crystal, symmetry, functional, Fermi-level density of states [per eV per atom]
Zn3Al5, "P-1, No. 2", r²SCAN, 0.33